Relaxed structures from a DFT study of interstitial Ni at the 90° Shockley partial in Ge (Fd-3m)

They can include metastable forms and reference structures, such as a clean host or a free molecule. Learned potentials proposed many of the starting structures, and made any amorphous part.

The defect in the dipole's cell (Ge576Ni), relaxed in r2SCAN:
577
Lattice="19.6782 -19.7375 0.0104 21.9969 19.7375 -0.0297 0 0 16.0607" pbc="T T T"
Ge 20.51 -16.86 0.011
Ge 22.79 -16.022 0.011
Ge 15.738 -13.568 0.009
Ge 22.698 -13.564 0.007
Ge 18.056 -12.74 0.011
Ge 24.977 -12.699 0.004
Ge 11.009 -10.298 0.013
Ge 18.023 -10.273 0.007
Ge 24.949 -10.256 0.001
Ge 20.345 -9.454 0.006
Ge 20.374 -6.992 0.007
Ge 15.732 -6.162 0
Ge 22.699 -6.169 0.003
Ge 29.577 -6.202 0.012
Ge 8.612 -6.146 0.006
Ge 29.611 -3.757 0.02
Ge 15.834 -3.692 0.002
Ge 22.803 -3.707 0.006
Ge 3.828 -2.882 0.016
Ge 18.206 -2.882 0.002
Ge 25.135 -2.885 -0.003
Ge 18.532 -0.43 0.016
Ge 1.135 0.411 0.026
Ge 20.872 0.411 0.004
Ge 35.53 2.814 -0.001
Ge 7.676 2.913 -0.007
Ge 21.158 2.864 0.004
Ge 14.361 3.016 0.014
Ge 30.621 3.582 0.032
Ge 23.506 3.692 0.007
Ge 37.831 3.703 -0.008
Ge 16.663 3.764 -0.001
Ge 30.651 6.087 0.01
Ge 16.721 6.201 -0.004
Ge 23.613 6.155 0.001
Ge 33 6.933 -0.014
Ge 19.028 7.003 -0.005
Ge 25.955 6.964 0.006
Ge 25.984 9.435 -0.002
Ge 19.047 9.451 -0.007
Ge 14.462 10.241 0.003
Ge 21.351 10.277 -0.012
Ge 28.314 10.261 0.006
Ge 14.438 12.669 0.024
Ge 21.313 12.734 -0.018
Ge 28.289 12.738 -0.008
Ge 23.618 13.559 -0.016
Ge 23.52 16.019 -0.02
Ge 31.922 -2.991 0.121
Ge 3.499 -0.418 0.078
Ge 7.954 0.445 0.07
Ge 13.928 0.638 0.274
Ge 32.485 -0.651 0.674
Ge 11.608 0.645 1.303
Ge 34.792 -0.642 1.723
Ge 11.046 2.997 1.839
Ge 12.199 -6.084 1.94
Ge 12.234 -3.579 1.873
Ge 8.718 7.06 1.934
Ge 17.055 -16.857 2.016
Ge 19.347 -16.018 2.02
Ge 19.239 -13.56 2.015
Ge 26.126 -13.533 1.996
Ge 14.509 -12.797 2.015
Ge 21.541 -12.735 2.012
Ge 14.504 -10.3 2.007
Ge 21.505 -10.278 2.009
Ge 28.377 -10.257 1.978
Ge 16.842 -9.466 2.017
Ge 30.689 -9.502 1.997
Ge 9.84 -9.436 2.021
Ge 23.808 -9.445 2.01
Ge 30.681 -7.084 2.004
Ge 16.875 -6.986 2.02
Ge 23.834 -6.993 2.009
Ge 9.844 -6.927 2.009
Ge 19.22 -6.173 2.016
Ge 26.144 -6.177 2.001
Ge 5.033 -3.692 2.03
Ge 19.326 -3.706 2.02
Ge 26.235 -3.724 2.006
Ge 35.227 -3.032 1.99
Ge 21.675 -2.88 2.01
Ge 28.551 -2.927 2.04
Ge 7.355 -2.831 2.04
Ge 14.679 -2.818 1.986
Ge 28.797 -0.468 1.98
Ge 21.991 -0.427 2.008
Ge 17.495 0.422 2.04
Ge 24.377 0.393 1.974
Ge 39.381 0.416 1.978
Ge 24.666 2.849 2.003
Ge 4.267 2.881 2.012
Ge 17.721 2.88 2.013
Ge 34.178 3.529 1.994
Ge 27.062 3.628 2.003
Ge 20.044 3.701 2.011
Ge 6.511 3.763 1.978
Ge 13.275 3.894 1.994
Ge 27.134 6.115 2.003
Ge 34.164 6.052 1.989
Ge 20.147 6.159 2.004
Ge 13.301 6.298 2.006
Ge 29.491 6.928 2.03
Ge 15.611 7.029 2.006
Ge 22.468 6.989 2.005
Ge 29.507 9.43 2.009
Ge 15.613 9.455 2.012
Ge 22.499 9.451 2
Ge 17.904 10.276 2.001
Ge 24.821 10.274 2
Ge 17.865 12.72 1.996
Ge 24.794 12.741 1.996
Ge 20.153 13.55 1.992
Ge 27.114 13.577 2
Ge 20.051 16 1.983
Ge 22.33 16.841 1.987
Ge 22.026 19.305 1.996
Ge 32.978 -6.317 2.067
Ge 32.974 -3.905 2.098
Ge 15.181 -0.388 2.084
Ge 4.673 0.43 2.085
Ge 31.714 2.764 2.105
Ge 7.087 -0.36 2.194
Ge 31.081 0.356 2.381
Ge 11.743 -0.36 3.607
Ge 35.786 0.355 3.81
Ge 11.131 -2.768 3.908
Ge 38.194 -0.441 3.927
Ge 9.889 3.848 3.859
Ge 9.875 6.27 3.917
Ge 20.517 -16.855 4.028
Ge 22.796 -16.014 4.029
Ge 15.734 -13.583 4.017
Ge 22.694 -13.564 4.021
Ge 18.053 -12.752 4.02
Ge 24.981 -12.733 4.014
Ge 11.01 -10.299 4.023
Ge 18.024 -10.285 4.018
Ge 24.941 -10.289 4.012
Ge 20.345 -9.464 4.017
Ge 27.235 -9.471 3.994
Ge 13.339 -9.427 4.006
Ge 20.376 -7.002 4.016
Ge 27.238 -7.043 4.007
Ge 13.353 -6.923 3.983
Ge 29.548 -6.298 4.009
Ge 22.695 -6.173 4.015
Ge 8.682 -6.059 4.028
Ge 15.715 -6.132 4.025
Ge 29.579 -3.888 4.03
Ge 36.331 -3.777 4.032
Ge 15.789 -3.65 4.033
Ge 22.797 -3.714 4.011
Ge 8.67 -3.537 4.021
Ge 3.8 -2.892 4.027
Ge 18.184 -2.866 4.029
Ge 25.119 -2.895 4.008
Ge 3.48 -0.428 4.034
Ge 25.414 -0.441 4.024
Ge 27.762 0.35 4.024
Ge 1.154 0.42 4.007
Ge 20.878 0.411 4.039
Ge 35.499 2.828 3.972
Ge 14.296 2.905 3.979
Ge 21.169 2.866 4.015
Ge 7.624 3.01 4.012
Ge 16.608 3.709 4.016
Ge 23.519 3.691 4.007
Ge 37.82 3.684 3.983
Ge 16.7 6.162 4.015
Ge 23.624 6.159 4.007
Ge 33.006 6.932 4.006
Ge 19.01 6.979 4.01
Ge 25.97 6.973 4.004
Ge 12.162 7.064 4.01
Ge 19.037 9.431 4.005
Ge 12.154 9.482 4.014
Ge 26.003 9.454 4.002
Ge 14.468 10.233 4.028
Ge 21.34 10.265 4.008
Ge 28.341 10.291 4.01
Ge 21.306 12.722 4.002
Ge 28.338 12.788 4.002
Ge 16.718 13.517 4.014
Ge 23.608 13.548 4.001
Ge 23.504 16.005 3.994
Ge 18.9 16.842 3.99
Ge 31.847 -3.055 4.109
Ge 18.504 -0.412 4.087
Ge 14.037 0.443 4.062
Ge 28.183 2.803 4.054
Ge 30.607 3.606 4.123
Ge 30.648 6.101 4.069
Ge 14.45 12.652 4.053
Ge 8.053 0.622 4.298
Ge 31.481 -0.684 4.619
Ge 10.362 0.636 5.341
Ge 28.961 -0.701 5.894
Ge 34.971 -0.452 5.95
Ge 39.36 0.407 5.939
Ge 10.924 2.977 5.868
Ge 17.021 -16.868 6.03
Ge 19.324 -16.034 6.034
Ge 19.225 -13.574 6.032
Ge 26.124 -13.518 6.036
Ge 21.528 -12.752 6.03
Ge 14.57 -12.727 6.025
Ge 14.536 -10.253 6.011
Ge 21.487 -10.297 6.028
Ge 28.384 -10.268 5.996
Ge 23.789 -9.475 6.02
Ge 30.684 -9.47 6.029
Ge 9.839 -9.446 6.034
Ge 16.867 -9.443 6.024
Ge 30.677 -7.052 6.037
Ge 16.894 -6.976 6.021
Ge 23.802 -7.031 6.023
Ge 9.844 -6.94 6.031
Ge 19.235 -6.168 6.023
Ge 26.103 -6.236 6.014
Ge 12.193 -6.093 6.008
Ge 26.151 -3.807 6.013
Ge 5.016 -3.715 6.024
Ge 19.342 -3.707 6.023
Ge 12.221 -3.59 5.983
Ge 28.443 -3.064 6.011
Ge 21.69 -2.879 6.023
Ge 35.159 -2.93 6.018
Ge 7.318 -2.827 6.017
Ge 21.992 -0.427 6.037
Ge 24.33 0.412 6.026
Ge 4.273 2.894 6.026
Ge 17.708 2.87 6.027
Ge 24.641 2.866 6.026
Ge 13.235 3.739 5.996
Ge 20.04 3.693 6.019
Ge 27.014 3.678 6.03
Ge 34.344 3.705 6.014
Ge 6.523 3.786 6.04
Ge 27.114 6.149 6.023
Ge 13.269 6.184 6.003
Ge 20.145 6.155 6.018
Ge 34.25 6.171 6.01
Ge 8.734 7.038 5.952
Ge 15.575 6.987 6.024
Ge 22.47 6.977 6.015
Ge 15.593 9.427 6.038
Ge 22.5 9.44 6.012
Ge 29.499 9.449 6.027
Ge 17.896 10.243 6.013
Ge 24.822 10.26 6.012
Ge 17.869 12.685 6.007
Ge 24.79 12.727 6.006
Ge 20.148 13.551 6.007
Ge 27.108 13.557 6.008
Ge 20.058 16.009 6.002
Ge 22.34 16.846 6.003
Ge 22.046 19.314 5.978
Ge 32.981 -6.287 6.067
Ge 32.946 -3.871 6.104
Ge 14.633 -2.818 6.066
Ge 6.806 -0.389 6.127
Ge 4.504 0.427 6.065
Ge 17.323 0.426 6.096
Ge 32.011 2.885 6.092
Ge 29.467 6.961 6.052
Ge 14.897 -0.35 6.202
Ge 32.764 0.545 6.359
Ni 31.049 -0.885 6.93
Ge 10.232 -0.393 7.62
Ge 10.852 -2.806 7.915
Ge 27.896 0.331 7.909
Ge 36.084 0.398 7.925
Ge 9.892 3.837 7.91
Ge 20.507 -16.862 8.043
Ge 22.787 -16.026 8.042
Ge 15.742 -13.563 8.041
Ge 22.694 -13.57 8.038
Ge 18.059 -12.738 8.042
Ge 24.972 -12.708 8.035
Ge 11.009 -10.297 8.044
Ge 18.023 -10.271 8.038
Ge 24.938 -10.269 8.031
Ge 13.347 -9.456 8.022
Ge 20.344 -9.455 8.036
Ge 27.238 -9.459 8.005
Ge 13.378 -6.967 7.999
Ge 20.371 -6.993 8.038
Ge 27.245 -7.027 8.021
Ge 15.733 -6.162 8.031
Ge 22.695 -6.173 8.033
Ge 29.55 -6.246 8.045
Ge 8.613 -6.147 8.037
Ge 29.552 -3.817 8.05
Ge 36.324 -3.799 7.995
Ge 8.529 -3.671 8.026
Ge 15.834 -3.692 8.032
Ge 22.797 -3.712 8.037
Ge 3.83 -2.882 8.047
Ge 18.207 -2.883 8.032
Ge 25.127 -2.895 8.025
Ge 31.812 -2.925 8.049
Ge 18.525 -0.431 8.039
Ge 25.485 -0.448 7.993
Ge 38.375 -0.438 7.994
Ge 20.861 0.412 8.023
Ge 28.209 2.797 7.996
Ge 35.529 2.83 8.028
Ge 7.676 2.913 8.023
Ge 21.156 2.864 8.032
Ge 14.361 3.016 8.044
Ge 23.504 3.694 8.033
Ge 37.834 3.708 8.023
Ge 16.663 3.762 8.031
Ge 30.653 6.081 8.042
Ge 16.722 6.198 8.032
Ge 23.613 6.156 8.029
Ge 9.867 6.259 7.963
Ge 33.001 6.936 8.017
Ge 12.166 7.033 8.005
Ge 19.028 7.002 8.026
Ge 25.955 6.967 8.033
Ge 25.984 9.437 8.026
Ge 12.159 9.454 8.01
Ge 19.048 9.45 8.025
Ge 14.457 10.255 8.046
Ge 21.352 10.276 8.019
Ge 28.316 10.257 8.037
Ge 21.315 12.734 8.015
Ge 28.29 12.735 8.023
Ge 16.718 13.503 8.004
Ge 23.62 13.559 8.015
Ge 23.524 16.02 8.013
Ge 18.898 16.83 8.008
Ge 3.499 -0.418 8.11
Ge 1.133 0.41 8.06
Ge 7.953 0.445 8.1
Ge 30.627 3.574 8.059
Ge 14.428 12.689 8.074
Ge 13.928 0.638 8.304
Ge 32.51 -0.52 8.744
Ge 11.608 0.645 9.334
Ge 34.834 -0.633 9.742
Ge 12.234 -3.58 9.904
Ge 11.046 2.997 9.87
Ge 17.054 -16.854 10.05
Ge 19.239 -13.56 10.047
Ge 26.127 -13.533 10.027
Ge 14.508 -12.796 10.046
Ge 21.54 -12.736 10.044
Ge 14.503 -10.3 10.039
Ge 21.503 -10.279 10.041
Ge 28.377 -10.255 10.009
Ge 16.841 -9.467 10.048
Ge 30.693 -9.503 10.029
Ge 23.805 -9.447 10.041
Ge 30.68 -7.086 10.034
Ge 23.83 -6.996 10.041
Ge 9.845 -6.929 10.04
Ge 19.218 -6.175 10.047
Ge 26.139 -6.181 10.032
Ge 12.198 -6.085 9.972
Ge 26.226 -3.727 10.038
Ge 35.197 -3.029 10.01
Ge 21.671 -2.883 10.043
Ge 14.679 -2.82 10.017
Ge 28.799 -0.462 10.019
Ge 21.954 -0.427 10.034
Ge 24.32 0.399 9.994
Ge 39.389 0.421 10.023
Ge 4.267 2.881 10.043
Ge 17.722 2.876 10.043
Ge 24.659 2.852 10.03
Ge 34.175 3.532 10.028
Ge 27.056 3.639 10.026
Ge 20.044 3.7 10.041
Ge 6.512 3.763 10.009
Ge 13.275 3.894 10.025
Ge 27.131 6.121 10.031
Ge 34.163 6.053 10.021
Ge 20.149 6.158 10.034
Ge 13.301 6.299 10.037
Ge 15.61 7.033 10.04
Ge 22.469 6.988 10.034
Ge 8.719 7.061 9.965
Ge 29.509 9.423 10.042
Ge 15.611 9.46 10.046
Ge 22.501 9.451 10.03
Ge 17.904 10.277 10.032
Ge 24.823 10.274 10.03
Ge 17.864 12.722 10.026
Ge 24.796 12.741 10.027
Ge 20.153 13.549 10.024
Ge 27.116 13.576 10.03
Ge 20.053 15.999 10.014
Ge 22.332 16.841 10.019
Ge 22.031 19.304 10.035
Ge 19.347 -16.017 10.052
Ge 9.84 -9.439 10.054
Ge 16.874 -6.987 10.051
Ge 32.945 -6.221 10.088
Ge 32.89 -3.771 10.099
Ge 5.035 -3.692 10.061
Ge 19.323 -3.708 10.052
Ge 28.538 -2.927 10.069
Ge 7.357 -2.831 10.071
Ge 15.18 -0.389 10.114
Ge 4.673 0.43 10.117
Ge 17.495 0.419 10.069
Ge 31.711 2.772 10.148
Ge 29.493 6.917 10.066
Ge 7.088 -0.359 10.225
Ge 31.081 0.374 10.491
Ge 11.745 -0.361 11.637
Ge 11.131 -2.768 11.939
Ge 35.769 0.356 11.858
Ge 9.89 3.85 11.89
Ge 9.876 6.273 11.949
Ge 15.73 -13.586 12.049
Ge 24.981 -12.733 12.045
Ge 18.022 -10.287 12.05
Ge 24.94 -10.29 12.043
Ge 20.343 -9.465 12.048
Ge 27.232 -9.472 12.025
Ge 13.336 -9.431 12.037
Ge 20.374 -7.004 12.049
Ge 27.232 -7.045 12.037
Ge 13.351 -6.927 12.014
Ge 29.542 -6.312 12.037
Ge 22.694 -6.174 12.047
Ge 22.796 -3.716 12.046
Ge 25.117 -2.893 12.041
Ge 25.347 -0.436 12.032
Ge 38.182 -0.441 11.96
Ge 1.159 0.421 12.043
Ge 27.663 0.369 11.997
Ge 35.492 2.826 12.007
Ge 14.297 2.904 12.01
Ge 21.166 2.866 12.046
Ge 7.625 3.011 12.043
Ge 16.61 3.706 12.046
Ge 23.516 3.693 12.037
Ge 37.815 3.683 12.017
Ge 16.702 6.159 12.043
Ge 23.624 6.161 12.037
Ge 33 6.923 12.04
Ge 19.011 6.978 12.04
Ge 25.969 6.975 12.034
Ge 12.164 7.066 12.042
Ge 19.038 9.43 12.034
Ge 12.154 9.484 12.046
Ge 26.003 9.455 12.033
Ge 14.458 10.264 12.049
Ge 21.342 10.263 12.038
Ge 28.341 10.291 12.04
Ge 21.307 12.721 12.032
Ge 28.338 12.788 12.032
Ge 16.711 13.521 12.039
Ge 23.609 13.547 12.032
Ge 23.505 16.004 12.025
Ge 18.89 16.843 12.012
Ge 20.518 -16.854 12.059
Ge 22.796 -16.014 12.06
Ge 22.694 -13.564 12.052
Ge 18.051 -12.754 12.051
Ge 11.008 -10.305 12.056
Ge 8.683 -6.059 12.059
Ge 15.713 -6.134 12.056
Ge 29.563 -3.906 12.053
Ge 36.318 -3.775 12.05
Ge 15.787 -3.652 12.064
Ge 8.671 -3.537 12.051
Ge 3.801 -2.892 12.058
Ge 18.181 -2.868 12.061
Ge 3.483 -0.428 12.067
Ge 18.496 -0.415 12.12
Ge 14.04 0.442 12.094
Ge 20.865 0.412 12.074
Ge 28.165 2.804 12.074
Ge 30.644 6.085 12.113
Ge 14.429 12.695 12.063
Ge 31.785 -2.985 12.182
Ge 30.606 3.583 12.181
Ge 8.055 0.623 12.329
Ge 31.219 -0.647 12.78
Ge 10.364 0.636 13.371
Ge 28.907 -0.653 13.813
Ge 10.925 2.978 13.899
Ge 14.528 -10.266 14.042
Ge 28.386 -10.264 14.027
Ge 26.119 -6.213 14.046
Ge 12.192 -6.094 14.038
Ge 12.221 -3.591 14.014
Ge 28.479 -3.033 14.039
Ge 35.168 -2.925 14.043
Ge 7.318 -2.827 14.048
Ge 34.896 -0.457 13.976
Ge 39.353 0.405 13.97
Ge 13.236 3.739 14.026
Ge 34.233 6.14 14.042
Ge 13.27 6.184 14.033
Ge 20.146 6.154 14.049
Ge 8.735 7.042 13.984
Ge 15.575 6.99 14.046
Ge 22.471 6.976 14.047
Ge 22.5 9.439 14.043
Ge 17.895 10.244 14.04
Ge 24.822 10.258 14.044
Ge 17.866 12.686 14.032
Ge 24.79 12.726 14.037
Ge 20.146 13.551 14.033
Ge 27.107 13.557 14.037
Ge 20.054 16.009 14.025
Ge 22.337 16.846 14.029
Ge 22.041 19.314 14.009
Ge 17.022 -16.868 14.059
Ge 19.324 -16.033 14.064
Ge 19.226 -13.572 14.063
Ge 26.126 -13.515 14.067
Ge 14.556 -12.744 14.056
Ge 21.531 -12.748 14.061
Ge 21.492 -10.291 14.059
Ge 16.861 -9.45 14.054
Ge 23.796 -9.464 14.051
Ge 30.685 -9.466 14.061
Ge 9.838 -9.446 14.065
Ge 16.89 -6.981 14.052
Ge 23.814 -7.017 14.054
Ge 30.678 -7.046 14.067
Ge 9.844 -6.941 14.062
Ge 32.975 -6.266 14.095
Ge 19.232 -6.171 14.055
Ge 26.177 -3.778 14.051
Ge 32.949 -3.843 14.134
Ge 5.016 -3.715 14.055
Ge 19.34 -3.71 14.055
Ge 21.687 -2.88 14.055
Ge 14.633 -2.818 14.098
Ge 21.983 -0.427 14.071
Ge 4.508 0.428 14.097
Ge 17.325 0.425 14.132
Ge 24.316 0.417 14.057
Ge 4.275 2.895 14.056
Ge 17.709 2.869 14.058
Ge 24.636 2.869 14.056
Ge 20.041 3.692 14.052
Ge 27.009 3.68 14.057
Ge 34.318 3.663 14.053
Ge 6.525 3.788 14.071
Ge 27.112 6.15 14.054
Ge 29.464 6.965 14.084
Ge 15.591 9.432 14.05
Ge 29.497 9.452 14.059
Ge 6.809 -0.389 14.158
Ge 14.898 -0.35 14.235
Ge 31.995 2.799 14.164
Ge 32.621 0.388 14.467
Ge 10.232 -0.393 15.649
Ge 10.852 -2.806 15.945
Ge 27.934 0.337 15.907
Ge 9.893 3.837 15.94
Ge 27.25 -9.44 16.035
Ge 13.378 -6.968 16.029
Ge 36.329 -3.801 16.023
Ge 25.514 -0.44 16.002
Ge 38.345 -0.441 16.013
Ge 36.039 0.373 15.954
Ge 28.209 2.804 16.023
Ge 9.868 6.258 15.993
Ge 12.166 7.033 16.035
Ge 12.159 9.453 16.04
Ge 16.721 13.501 16.032
Ge 18.899 16.829 16.033
Ge 13.346 -9.457 16.052
Ge 27.269 -7 16.052
Ge 8.529 -3.671 16.056
